crystal  symmetry  system  functional  remark  hole mass (harmonic mean over directions) [m_e]
Cd₄S₂SeTe  P-4m2  -  PBEsol+D3(BJ)  -  0.153
KGaBr₆  P1  on the lattice of RbGaBr6  SCAN  doubtful  3.268